First-principles data

| Crystal | Space group | Case | Functional | Remark | Result |
|---|---|---|---|---|---|
| 4H-SiC | - | nitrogen at an interstitial site, charge-state-specific ground-state geometry | DD-r2SCAN | not checked against measurements | min eig(Pij), elastic dipole tensor, q = -1, EF − E_VBM = 0 (positive for expansion) 5.9 eV; median eigenvalue of Pij for q = -1 and EF = Ev (positive = lattice expansion) 6.4 eV; largest principal value of the elastic dipole tensor in charge state -1 with the Fermi level at the VBM (positive for lattice expansion) 34.8 eV |
| surface reaction AlF2* → AlF* + F* on the Al-terminated γ-TiAl(110) surface | - | - | harmonic transition-state theory on optB88-vdW//rev-vdW-DF2 | the same calculation in rev-vdW-DF2 missed its lab check on barriers | log10(k1/s⁻¹), forward step, T = 200 °C 6.6; log10(k1/s⁻¹), forward step, T = 300 °C 7.8; log10(k1/s⁻¹), forward step, T = 400 °C 8.6; log10 of the backward rate constant in site⁻¹ s⁻¹ at 300 °C and unit coverages 11.1 |
| gas-phase dissociation GaMe2(SiH3) → GaMe(SiH3) + CH3 | - | - | r2SCAN-D4//ωB97X-D3(BJ) | not checked against measurements | bond strength (BDE, 0 K) 2.89 eV |
| the first intermediate in the aqueous cleavage of the Si-N bond of Si(NH2)2F-NHSiH3 (a cluster model of silicon nitride) by H3PO4 | - | no further explicit waters, etchant at 1 mol/L, associative path; at this point: adduct | B3LYP-D4/C-PCM | - | Si-N bond distance (bond to the leaving group) 1.711 Å; internuclear separation R(Si–O) of the new bond 1.722 Å; angle between the newly formed bond and the leaving-group bond 119 degrees |
| low-density amorphous InGaZnO4 (5.53 g/cm³) | - | O atom (neighbours In at 2.06 Å (which has 6 O), In at 2.12 Å (5 O), In at 2.13 Å (6 O); 3.21 Å from the defect) at an O vacancy (charge +1; the missing O was bonded to 3 In and 1 Ga; nearest metals In at 1.7 Å, Ga at 2.0 Å, In at 2.5 Å, In at 2.5 Å and Zn at 3.3 Å) | HSE06 on r2SCAN geometries | not checked against measurements; a learned potential made the glass; this form is never the stable one in HSE06 | contact hyperfine parameter for O-17 -38.8 MHz; smallest-magnitude principal component of the oxygen-17 hyperfine interaction -28.9 MHz; ¹⁷O hyperfine tensor eigenvalue of second-largest magnitude -29.1 MHz; largest-magnitude principal value of the ¹⁷O hyperfine tensor -58.3 MHz |
| gas-phase reaction BCl(NH2)2 → B(NH2)2 + Cl | - | - | r2SCAN-D4//PBE0-D3(BJ) | not checked against measurements | BDE at 298 K 503.4 kJ mol⁻¹ |
| stack of α-In2Se3 (fourfold side down), α-In2Se3 (fourfold side up) and α-In2Se3 (fourfold side down) (bottom to top) in AbBcA CaBbC AbBcA stacking | - | stacking sequence read from the bottom up, capital letters denote anions | optB86b-vdW | not checked against measurements | mean on-site electrostatic potential of layer 2 with respect to that of layer 1 (layers labeled from the bottom) 5.3 mV; mean on-site electrostatic potential of layer 3 with respect to that of layer 2 (layers labeled from the bottom) -14.9 mV |
| clean tungsten (110) surface | - | reaction Mo(CO)6 → Mo(CO)5* + CO* at a full inhibitor layer of ethanethiol (bound by EtSH → C2H5S* + ½ H2; 6.1 per nm²), less one molecule per cell,, surface cell area 1.48 nm², p = 10 Pa | transition-state theory on rev-vdW-DF2//r2SCAN+rVV10 | not checked against measurements; from a constrained structure, not a true saddle; the inhibitors move aside, over an unknown barrier; the top may be a constrained point on the way into the layer; with estimated vibrations | Arrhenius activation energy of the surface reaction starting from the adsorbed state at 250 °C 0.28 eV; decadic logarithm of the rate coefficient in s⁻¹ for reaction out of the adsorbed state at 250 °C 9.4; base-10 logarithm of the reactive sticking coefficient, 250 °C -6.0 |
| interstitial F in amorphous In-Zn oxide (In:Zn = 1:2) | - | charge -1, as a fluoride ion, with F bonded to In at 2.19 Å, In at 2.34 Å | DFT (r2SCAN) | a learned potential made the glass | highest harmonic LVM wavenumber of the defect in a rigid host 308 cm⁻¹; Bader charge q_Bader of that F -0.81 e |
| the gas-phase dissociation SiMe2Br → SiMe2 + Br | - | - | ωB97M-V//ωB97X-D3(BJ) | not checked against measurements | bond strength (BDE, 0 K) 2.93 eV |
| amorphous 1:3:2 indium-gallium-zinc oxide | - | O atom (bonded to 1 Ga and 2 Zn at 1.82 to 1.97 Å), quenched sample no. 4, free of defects | HSE06 on r2SCAN geometries | such values missed their lab check; a learned potential made the glass | oxygen-17 quadrupolar coupling C_Q 4.13 MHz |
| aqueous conversion of [In(C3H2O4)(OH)(H2O)3] (octahedral, singlet, ligand bound by 2 carboxyl O) to [In(C3H2O4)(OH)(H2O)4] (pentagonal bipyramidal, singlet, ligand bound by 2 carboxyl O) | - | balanced by liquid water; ligand, in any protonation state: malonate | ωB97M-V/SMD//B3LYP-D4 with 12 explicit outer waters and a learned potential's vibrations | not checked against measurements; unsure by about 10 kJ/mol | ΔG°(25 °C) 10.0 kJ mol⁻¹ |
| fluorinated α-Al2O3(0001) (15.3 bridging F nm⁻²) after exchange of 0.7 O nm⁻² for 2 F apiece | - | periodic surface cell, 1.37 nm² in area | r2SCAN+rVV10 | a rebuilt layer, which a real surface needn't reach | slab VBM vs. vacuum -8.66 eV; conduction band edge position of the slab vs. vacuum -1.77 eV |
| SiO2 in the amorphous state | - | reaction Si-O + HCl → Si-Cl + H-O of one molecule with one Si-O bond, search over bonds of this kind, lowest result | r2SCAN+rVV10 | this method missed its lab check on reaction energies; a learned potential made the glass | energy of the product minus that of the free molecule plus the empty glass -0.41 eV |
| pristine (-111) facet of m-HfO2 | - | one impact of a neutral 75 eV Ar atom, incident along the normal, aimed at a point 0.1 Å from the highest Hf atom, on a line that passes 1.69 Å from O at the top and 0.10 Å from Hf 0.9 Å below the top, slab at 0 K, depths below the host's highest atom, negative above it | r2SCAN molecular dynamics | the pseudopotentials make the closest collision's repulsion too high; one trajectory, not a mean | slab KE at t = 20.8 fs 23.38 eV; slab KE at t = 27.3 fs 39.72 eV; slab KE at t = 32.6 fs 37.16 eV; slab KE at t = 37.8 fs 34.87 eV; slab KE at t = 43 fs 32.74 eV; slab KE at t = 84.2 fs 17.98 eV |
| [Ru(HS)(H2O)5]2+ in water | - | octahedral, doublet; ligand, in any protonation state: sulfide | B3LYP-D4/C-PCM with no outer waters | - | largest harmonic vibrational wave number ν̃ 3804 cm⁻¹ |
| amorphous In-Ga oxide (In:Ga = 1:5) | - | O atom (bonded to 3 Ga; 2.71 Å from the defect) at an O vacancy holding one H (charge -1; as H on metal; the missing O was bonded to 3 Ga; nearest metals Ga at 1.8 Å, Ga at 1.9 Å, Ga at 2.2 Å, Ga at 3.3 Å and Ga at 3.9 Å) | DFT (r2SCAN) | not checked against measurements; a learned potential made the glass; metals trap two of the electrons, and in HSE06 such forms are almost never as stable as charge +1; without the cell's charged background, about 0.2 eV higher per unit of positive charge; with the core hole its sign may differ | initial-state O 1s binding energy relative to the average for oxygen in the defect-free film -0.10 eV; initial-state contribution to the O 1s binding energy shift, referenced to the same atom with no defect present 0.11 eV |
| •Ga≡N3 defect near the interface of SiO2 on polar-face GaN | - | 0.7 Å into the GaN from interface 1, the Ga face, (0001), of GaN against SiO2, total charge 0, reaction: Ga• + H2 → Ga-H + H | HISS | one path at one site in one model; the released atom ends up bonded, not free; not checked against measurements | energy change from the isolated neutral dangling bond and gaseous H2 to the final state 0.44 eV; reaction energy for infinitely separated reactants and products 1.06 eV |
| VN(111)/Pca2_1-ZrO2(111)/VN(111) junction in short circuit with N termination of both electrodes | - | thickness: 6 cation planes, electrodes: VN (B1) strained to the film, model: abrupt single-domain, P reference: cubic fluorite | r2SCAN+rVV10 | not checked against measurements; the electrode is strained by up to 6.5%; an electrode reconstructed | polarisation perpendicular to the film for its central atomic structure at E = 0, relative to Fm-3m fluorite 34.9 μC/cm²; D (mid-film) 36.1 μC/cm²; out-of-plane strain εzz in the middle of the film (vs. bulk at the same in-plane lattice constants) -0.1 % |
| Si(100)-(2×1) surface with every surface dimer terminated by one H per atom | - | etch step (*Ge)(*Si)(*SiH)SiF + HF(g) + H2O(g) → (*Ge)(*SiH)SiF2 + *SiH + H2O(g) (HF breaking the Si-Si back bond, with H2O as the proton's relay; Ge in place of one of the site's Si neighbours), periodic surface cell, 1.18 nm² in area | HSE06-D3(BJ)//r2SCAN+rVV10 | r2SCAN+rVV10 missed its lab check on barriers; a higher saddle may lie on the way; the saddle covers only a later part of the step | activation energy Ea, referenced to the adsorbed state 1.29 eV; TS energy relative to separated reactants 0.51 eV |
| amorphous Ta2O5 with 4.7 OH per nm² | - | reaction MoCl5 → MoCl4* + Cl* at a full inhibitor layer of acetylacetone (enol) (bound by Hacac + OH* → C5H7O2* + H2O; 3.1 per nm²), less one molecule per cell,, 1.27 nm² cell, gas at 10 Pa | transition-state theory on HSE06-D3(BJ)//r2SCAN+rVV10 | not checked against measurements; a product has no bond to the surface, and might desorb; from a constrained structure, not a true saddle; one patch of a glass that a learned potential made; other bonds change too; the product can fall back, so it assumes a further step that takes 1 s; the reference layer relaxed to a lower form; the slab has a lower form; with estimated vibrations | log10 of the net rate per site in s⁻¹ at 250 °C, ignoring competing reactions 4.1; log10 of the net rate per site in s⁻¹ at 400 °C, ignoring competing reactions 3.7; log10 of the net rate per site in s⁻¹ at 550 °C, ignoring competing reactions 0.8 |
| polar orthorhombic (Pca21) ZrO2 with Ga on 6.25% of the cation sites, Sc on 6.25% of the cation sites and compensating vacancies on 3.12% of the O sites | - | stress-free, one quasi-random Zr28Ga2Sc2O62 cell | hybrid DFT (HSE06) | the polar phase is strongly distorted; linear only in small fields | mean static dielectric constant at fixed strain 30.8; εaa(0) at fixed strain, a being the long axis 20.3; ε22(0), electronic plus ionic, at fixed strain 30.0; low-frequency dielectric constant along [001], the polar axis, at constant strain 42.2 |
| interstitial H near the interface of SiO2 on Si(001) (model 2) | - | 0.1 Å into the Si from interface 2, bonded to 2 Si at charge +1, bonded to 1 Si at charge -1 | TASK | one site in one model; one charge is only metastable; the same calculation in HSE06 missed its lab check | (0/-1) charge transition level above the Si VBM 1.01 eV |
| CH2C(O)CHCC(C)CC/Ru(10-11) | - | - | rev-vdW-DF2 | this method missed its lab check | formation energy taking CH4(g), H2O(g) and H2(g) as reference states 8.49 eV |
| reaction MoO2(acac)2* → MoO2(CH3C(O)CHC(CH2)O)(acac)* + H* on Mo(321) | - | acac: acetylacetonate | rev-vdW-DF2 | - | dTS(C-H), breaking bond 1.40 Å; magnitude of the imaginary frequency at the transition state in the rigid-slab approximation 899 cm⁻¹; net Bader charge of the adsorbate at the transition state -3.30 e; E_ZPE(TS) − E_ZPE(IS) -0.11 eV |
| HfZrO4 | Pc | Cu on Hf's site, polar orthorhombic phase, Hf and Zr in alternate (001) planes, charge 0, spin 3/2, about C1 symmetry, nucleus: Cu with 6 O at 1.96 to 2.17 Å, part of the defect and with the most spin | DD-PBE0 on HSE06 geometries | not checked against measurements; a lower, rearranged state exists | ⁶³Cu NQCC (eQV_zz/h) -8.07 MHz |
| gas-phase reaction SiH3(NMe2) + NH3 → SiH2(NH2)(NMe2) + H2 | - | - | r2SCAN-D4//PBE0-D3(BJ) | not checked against measurements; the barrier from the reactants' complex may be much higher | single-step enthalpy of the transition state relative to separated reactants at 298 K 129.2 kJ mol⁻¹ |
| gas-phase reaction VCl3(OSiMe3) → VCl3 + OSiMe3 | - | - | r2SCAN-D4//PBE0-D3(BJ) | not checked against measurements | BDE at 298 K 406.0 kJ mol⁻¹ |
| Al | Fm-3m | O-S pair (interstitial O and S off-centre on a vacant Al site), 108-site supercell, 4.99 Å apart, sharing no host neighbours, O beside 4 Al, S beside 5 Al | DFT (r2SCAN) | - | change in total relaxation volume on association of the two defects -0.2 Å3; largest displacement among the host lattice atoms 0.20 Å; Bader charge on O -1.86 e; minimum O-Al distance 1.86 Å; Bader charge on S -1.82 e; minimum S-Al distance 2.33 Å |
| a-SiC:H (42 at.% H, Si40C44H60) | - | reaction Si-CH3 + HF → Si-F + CH4 of one molecule with one Si-CH3 bond, one representative site: d(Si–C) = 1.86 Å, attacked Si neighbors 4 C, leaving C neighbors 3 H + 1 Si, ∠Si–C–X = 107°, 113°, 114° from this bond | r2SCAN+rVV10 | this method missed its lab check on reaction energies; the glass is a bond-switching model | G(products) − G(reactants) at 25 °C with the by-product in the gas phase and each gas at 1 bar -1.61 eV; G(products) − G(reactants) at 400 °C with the by-product in the gas phase and each gas at 1 bar -1.59 eV; G(products) − G(reactants) at 900 °C with the by-product in the gas phase and each gas at 1 bar -1.52 eV |
| bare TiN(100) surface | - | reaction C6H6 → C6H5* + H* (by C-H scission, with the H going to the surface's N), 1.16 nm² of surface per supercell | r2SCAN+rVV10 | its electronic state is in doubt | Bader net atomic charge of the reacting Ti at the saddle point 1.88 e; Bader net atomic charge of the reacting N at the saddle point -1.73 e; Bader net atomic charge of the reacting C at the saddle point -0.37 e; Bader net atomic charge of the reacting H at the saddle point 0.34 e |
| bond scission in Ni(PF3)4* to give Ni(PF3)3* and PF3* on the NiSi(111) slab terminated by Ni and Si and precovered with silicon at 13.0 atoms/nm² | - | slab area 1.54 × 10⁻¹⁴ cm² per cell | r2SCAN+rVV10//rev-vdW-DF2 | this method puts whole depositions too far uphill; the search may have missed a lower arrangement of the layer | ΔE_rxn (species adsorbed separately) -0.46 eV |